Calculations on gaseous RuH2F (name: fluorodihydridoruthenium) with r2SCAN-D4//ωB97X-D3(BJ) (remark: not checked against measurements; a species has a lower, rearranged form) yield a vertical ionisation energy (VIE) of 9.14 eV, an IE_ad (rearranged cation structure) of 8.45 eV, a vertical electron affinity (VEA) of 1.24 eV and an adiabatic electron affinity (EA_a) of 2.02 eV. Calculations on the reaction O-HfCl3* + Me2NNH2 → O-HfCl2(NHNMe2)* + HCl (co-reactant's ligand exchange; following O-H* + HfCl4 → O-HfCl3* + HCl; the grafted Hf is bonded to one O and one OH of the surface) on α-cristobalite SiO2(101) with 4.9 single silanols per nm² (1.63 nm² cell) with HSE06-D3(BJ)//r2SCAN+rVV10 (remark: not checked against measurements) yield a pre-reaction adsorption energy, negative when bound of -1.18 eV, an E_rxn (separated products vs. separated reactants) of 0.22 eV, a pre-desorption reaction energy, from separated reactants to adsorbed products of -0.20 eV and an energy of desorption of the gaseous product of 0.42 eV. With PBEsol ΔSCF on r2SCAN+rVV10 geometries, we obtain for an O atom (bonded to C, and to Ru of the surface) of intact adsorbed COS on (0001) face of ruthenium with 25% of its hcp hollows filled by oxygen in a 2×2 superstructure (0.99 nm⁻² coverage) (remark: its lab check passed, but had no case like this; partly dissociated, with a bond stretched by over 18%; at best metastable, as a reacted form is lower) an O 1s binding energy (referenced to the Fermi level, calibrated to one measured line) of 530.69 eV. With PBE0-D3(BJ)//ωB97X-D3(BJ), we obtain for the gas-phase dissociative ionization e⁻ + MoCp(OH) → Mo(OH) + Cp⁺ + 2 e⁻ (remark: not checked against measurements) a 0 K thermochemical limit for the reaction of 12.20 eV. Calculations on the complex formed by a vacancy on the O sublattice and Ge incorporated on the La sublattice in hexagonal La₂O₃ (most stable geometry for each charge state) with r2SCAN (remark: not checked against measurements) yield a lowest eigenvalue of the elastic dipole tensor in charge state +3, with the Fermi level at the VBM (positive for lattice expansion) of -10.3 eV, an elastic dipole tensor, middle principal component, q = +3, E_F at VBM, positive if the defect expands the lattice of -5.5 eV and a maximum eigenvalue of the elastic dipole tensor P_ij for q = +3 and E_F = E_VBM (positive = expansive) of 9.9 eV. Calculations on the gas-phase reaction TiCl3(OiPr) → TiCl2(OiPr) + Cl with a collision-limit estimate on ωB97M(2)//PBE0-D3(BJ) (remark: not checked against measurements) yield a log10 k_∞ (s⁻¹), upper bound, 200 °C of -26.0, a log10 k_∞ (s⁻¹), upper bound, 300 °C of -18.5 and a log10 k_∞ (s⁻¹), upper bound, 400 °C of -13.1. Calculations on a vacuum-separated HfO₂ (001) slab containing 6 cation layers and constructed from the monoclinic structure (space group P21/c) (biaxially strained by -1.5%, no adsorbates) with r2SCAN+rVV10 (remark: not checked against measurements) yield a mean cation q_Bader (cation layer 1 from the surface, two-face average) of 2.58 e, a mean cation q_Bader (cation layer 2 from the surface, two-face average) of 2.64 e and a mean cation q_Bader (cation layer 3 from the surface, two-face average) of 2.65 e. With harmonic transition-state theory on optB88-vdW//rev-vdW-DF2, we obtain for the reaction Mo(EtCp)* + O* → Mo* + cyclo[C(CH2CH3)(O)CHCHCHCH]* on Mo(110) (remark: the same calculation in rev-vdW-DF2 missed its lab check on barriers; a lower path, on which other bonds change too, may exist) a log10 k_fwd (s⁻¹ per site, unit coverages) at 200 °C of -15.2, a log10 k_fwd (s⁻¹ per site, unit coverages) at 300 °C of -10.2, a log10 k_fwd (s⁻¹ per site, unit coverages) at 400 °C of -6.7 and a log10(k_rev/s⁻¹) at 300 °C, per site at unit coverages of 3.7. With harmonic transition-state theory on rev-vdW-DF2, we obtain for the reaction MoF6* + Si* → MoF5* + SiF* on Si-terminated tetragonal MoSi2(112) precovered with 16.9 Si per nm² (slab area 1.24 × 10⁻¹⁴ cm² per cell) (remark: this method missed its lab check on clean surfaces' barriers; the layer rearranges into a lower form than its reference; the surface itself rearranges; the layer has a lower arrangement that the search missed; the path may rise further; only an estimate, as no saddle converged; may be too fast, as any rise to the separated fragments isn't counted) a log10 k_fwd (s⁻¹ per site, unit coverages) at 200 °C of -1.6, a log10 k_fwd (s⁻¹ per site, unit coverages) at 300 °C of 0.9 and a log10 k_fwd (s⁻¹ per site, unit coverages) at 400 °C of 2.7. With r2SCAN, we obtain for B-substituted Si (Fd-3m, dopant site fraction 3.12%, dopant density 1.5×10²¹ cm⁻³) (periodically doped with neutral impurities, r2SCAN cell parameters from before doping, excluding SOC) (remark: the same calculation in HSE06 missed its lab check) a rigid-band m*_opt of the dopant-free host at matched hole concentration of 0.393 m0 and a bare plasma energy for the same number of holes in the rigid bands of the undoped host of 2.33 eV. With DLPNO-CCSD(T)/CBS//B3LYP-D4 plus ωB97M-V/SMD solvation with no outer waters, we obtain for NH₃ binding to [Co(NH₃)(H₂O)₅]³⁺ in water (giving [Co(NH₃)₂(H₂O)₄]³⁺ + H₂O) (remark: the same calculation in ωB97M-V/SMD missed its lab check; the method's mean absolute error on like measurements is 9.5 log units) a log₁₀ K_bind (25 °C) of 12.1. With r2SCAN ΔSCF, we obtain for an O atom (neighbours Ga at 1.81 Å (which has 4 O), Zn at 1.89 Å (3 O), In at 2.08 Å (5 O)) in underdense amorphous InGaZnO₄ of density 5.24 g/cm³ (quenched structure 4, no defects) (remark: not checked against measurements; a learned potential made the glass) an oxygen 1s core-level binding energy minus its mean value in the film without defects of 0.63 eV. With r2SCAN-D4//ωB97X-D3(BJ), we obtain for gaseous MoBr2(CO)2 (name: dibromodicarbonylmolybdenum) (remark: the singlet is spin-contaminated, so the true gap is probably about twice this) a singlet–triplet electronic energy gap (E_S − E_T) of 0.19 eV. With DD-RSH-CAM + a hydrogenic model with r2SCAN's band mass, we obtain for Sb incorporated on the Ge sublattice in rutile GeO₂ (remark: the host's gap may be too wide; this method missed its lab check) a (+/0) level relative to the valence band maximum of 5.21 eV and a (+/0) level's depth below the conduction band minimum of 0.02 eV. Calculations on the reaction Ti(N(CH3)2)2(Cp)* → Ti(N(CH3)2)(Cp)* + N(CH3)2* on Al-terminated Al3Ti(110) with r2SCAN+rVV10//rev-vdW-DF2 (remark: the same calculation in rev-vdW-DF2 missed its lab check; may include the slab's own magnetism) yield an activation energy (E_a) relative to the adsorbed reactant state of 0.53 eV. Calculations on WF₆ on the bare (111) surface of bixbyite Y₂O₃ (coverage 0.52 × 10¹⁴ cm⁻², molecular state) with HSE06-D3//r2SCAN+rVV10 (remark: not checked against measurements) yield a ΔE_ads (negative means binding) of -3.25 eV. With r2SCAN on r2SCAN+rVV10 geometries, we obtain for an I atom (in HfI3; bonded to Hf) of reacted HfI4 (split into HfI3 (on Ir and O) and I (on Ir)) on (2×2) phase of fcc-site O on Ir(111) at 1/4 ML coverage (0.98 nm⁻² coverage) (remark: other products may be lower) a Bader atomic charge q(I) in the electronic ground state of -0.55 e. Calculations on an isolated pair of neutral Mn and Os atoms (lowest electronic state found) with scalar-relativistic r2SCAN yield an energy of the HOMO with the atoms 1.3 Å apart of -3.75 eV, an energy of the HOMO with the atoms 1.4 Å apart of -3.85 eV, an energy of the HOMO with the atoms 1.5 Å apart of -3.96 eV, an energy of the HOMO with the atoms 1.6 Å apart of -4.06 eV, an energy of the HOMO with the atoms 1.8 Å apart of -4.22 eV and an energy of the HOMO with the atoms 2 Å apart of -3.96 eV. With PBE0-D3(BJ)/SMD//B3LYP-D4, we obtain for the hydrolytic cleavage of the Si-C bond in aqueous SiF₃-CH₃ (a cluster representing a low-k OSG dielectric) (neat H₂O, associative path, 2 added explicit H₂O) (remark: this method missed its lab check) a Gibbs energy change ΔG for forming the prereaction complex from the separated reactants at 25 °C of 26.0 kJ mol⁻¹, a free energy of the Si–O bond-forming transition state TS1 relative to the isolated reactants at 25 °C of 33.2 kJ mol⁻¹, a Gibbs free energy at 25 °C of adduct intermediate Int1 referenced to the infinitely separated reactants of 27.1 kJ mol⁻¹, a relative free energy of the second transition structure (H transfer) at 25 °C, with the sum of the isolated reactants set to zero of 49.0 kJ mol⁻¹, a relative free energy at 25 °C of the adduct formed as the second intermediate, with the sum of the isolated reactants set to zero of 43.5 kJ mol⁻¹ and a Gibbs energy of the third transition state relative to the separated reactants (Si-C breaks and 2 H transfers, 25 °C) of 150.0 kJ/mol. With RPBE//rev-vdW-DF2, we obtain for monoclinic RhBr₃ (C2/m) (remark: not checked against measurements; has imaginary modes) a ΔG_f(200 °C) from Rh(s) and Br₂(g, 1 bar), harmonic approximation of -0.077 eV per atom, a ΔG_f(300 °C) from Rh(s) and Br₂(g, 1 bar), harmonic approximation of -0.015 eV per atom and a ΔG_f(400 °C) from Rh(s) and Br₂(g, 1 bar), harmonic approximation of 0.047 eV per atom. Calculations on a C atom (bonded to 2 H, C and Ga; one of 3 alike) of intact adsorbed GaEt3 on hydroxylated (0001) surface of α-Al₂O₃ with a bridging OH density of 15.3 nm⁻² (0.73 nm⁻² coverage) with r2SCAN ΔSCF on r2SCAN+rVV10 geometries (remark: not checked against measurements) yield a core-level C 1s binding-energy shift (relative to C bonded to 2 H, C and Ga in gaseous GaEt3) of -1.57 eV, an initial-state part of the C 1s shift (relative to C bonded to 2 H, C and Ga in gaseous GaEt3) of -0.71 eV and a final-state (screening) part of the C 1s shift (relative to C bonded to 2 H, C and Ga in gaseous GaEt3) of -0.86 eV. With harmonic transition-state theory on r2SCAN+rVV10//rev-vdW-DF2, we obtain for the CHCCCH₂CHC + O → CHCCCHCHC + OH reaction with all species adsorbed on Rh(211) (remark: the same calculation in rev-vdW-DF2 missed its lab check on barriers; the slab's lower magnetic state isn't used) a log10 k_fwd (s⁻¹ per site, unit coverages) at 200 °C of 0.8, a log10 k_fwd (s⁻¹ per site, unit coverages) at 300 °C of 2.9, a log10 k_fwd (s⁻¹ per site, unit coverages) at 400 °C of 4.4 and a log10(k_rev/s⁻¹) at 300 °C, per site at unit coverages of -0.5. Calculations on Al_4 on bare Ge(100)-p(2×2) with tilted (buckled) dimers (most favorable stacked or standing-up configuration) with r2SCAN+rVV10 (remark: an atom lies within the surface) yield a minimum intra-cluster Al-Al bond length of 2.65 Å, a distance to the nearest surface Ge atom of 2.46 Å, a q_B(cluster) of 2.92 e, a m_s of the cluster (Hirshfeld, net) of 0.0 μ_B and an E_adh, frozen free-cluster reference (positive = bound) of 6.59 eV. Calculations on the reaction [C2H3O2]* + Hf(MeCp)2Me(OMe) → Me* + [C2H3O2]Hf(MeCp)2(OMe)* (Hf(MeCp)2Me(OMe) = methoxo(methyl)bis(methylcyclopentadienyl)hafnium) at a full inhibitor layer of acetic acid (bound by AcOH → C2H3O2* + ½ H2; 6.7 per nm²), less one molecule per cell, on clean Cu(111) (1.48 nm² of surface per supercell) with r2SCAN+rVV10 (remark: an unconfirmed saddle) yield a reacting Hf-O distance at the transition state of 2.36 Å, a reacting Hf-C distance at the transition state of 2.48 Å and a reacting C-Cu distance at the transition state of 2.33 Å. Calculations on an anti-aligned SnSe₂ bilayer in the AbC AcB registry (vertical pressure P_z = 4 GPa, site labels in bottom-up order, uppercase anions) with LDA (remark: not checked against measurements) yield a valence band edge E_v relative to the vacuum above the top surface of -5.835 eV and a conduction band minimum relative to the top vacuum level of -5.443 eV. Calculations on a freestanding 3.08 nm (100) film of cubic Ag (Fm-3m) (d = 15 ML, current parallel to [011], T = 300 K) with PBEsol + non-self-consistent spin-orbit coupling on rescaled r2SCAN geometries (remark: not checked against measurements) yield a ballistic conductance per width G/W at -0.2 eV relative to the Fermi level of 34.9 G₀/nm, a ballistic conductance per width G/W at -0.1 eV relative to the Fermi level of 35.3 G₀/nm, a ballistic conductance per width G/W at +0.1 eV relative to the Fermi level of 35.9 G₀/nm and a ballistic conductance per width G/W at +0.2 eV relative to the Fermi level of 36.4 G₀/nm. With HSE06 (relaxed in HSE06), we obtain for interstitial O in non-crystalline In-Ga oxide of metal ratio In:Ga = 1:1 (at a site where it rests at charge 0 as a peroxide ion, with O bonded to Ga at 1.97 Å, In at 2.23 Å, In at 2.53 Å, and O bonded to Ga at 1.85 Å, In at 2.34 Å) (remark: a learned potential made the glass; not checked against measurements, and a related check on crystals missed; one site in one model) a (0/-) level's depth below the conduction band minimum of 0.56 eV, a (-/2-) level's depth below the conduction band minimum of 1.76 eV, a (0/2-) level relative to the valence band maximum of 1.49 eV, a (0/-) level relative to the valence band maximum of 2.09 eV and a (-/2-) level relative to the valence band maximum of 0.89 eV. Calculations on gaseous Mo(CF3)F5 (name: pentafluoro(trifluoromethyl)molybdenum) with ωB97X-D3(BJ) yield a largest ∠F–Mo–F of 141 degrees. With B2GP-PLYP-D3(BJ)//ωB97X-D3(BJ), we obtain for the vapor-phase elimination of atomic Br from SnBr₂I to give SnBrI (remark: not checked against measurements) a 0 K bond dissociation energy of 1.48 eV. With PBEsol ΔSCF on r2SCAN+rVV10 geometries, we obtain for a Cl atom (bonded to H, and to Ti of the surface) of intact adsorbed HCl on bare C54-TiSi2(001) (coverage 0.64 per nm²) (remark: its lab check passed, but had no case like this; the thin slab distorts; the surface is metastable, as it has a lower form; at best metastable, as a reacted form is lower) a Cl 2p3/2 binding energy (referenced to the Fermi level, calibrated to one measured line) of 201.05 eV. With scalar-relativistic r2SCAN, we obtain for a pair of neutral Sc and Mo atoms in vacuum (best candidate found for the electronic ground state) an energy of the HOMO with the atoms 0.6 Å apart of -3.71 eV, an energy of the HOMO with the atoms 0.7 Å apart of -3.58 eV, an energy of the HOMO with the atoms 0.8 Å apart of -3.60 eV, an energy of the HOMO with the atoms 0.9 Å apart of -4.56 eV, an energy of the HOMO with the atoms 1 Å apart of -5.15 eV and an energy of the HOMO with the atoms 1.1 Å apart of -4.89 eV. With RPBE//r2SCAN+rVV10, we obtain for the etch step *PtCl2 + *Cl → PtCl3(g) (the Pt is an adatom, and takes Cl from the terrace) on Pt(111) bearing 3.7 terrace Cl per nm² (periodic surface cell, 1.07 nm² in area) (remark: not checked against measurements; its electronic state is in doubt; the open-shell product is less sure) a highest overall barrier between any state and a later state, with the desorption step counted of 2.15 eV.